DFT-r2SCAN run on cubic Cr3IrN [Pm-3m, no. 221] finished: incompressibility = 194 GPa
DFT-r2SCAN run on AcAg2F6 [C2/m] finished: enthalpy of formation = -2.67 eV/atom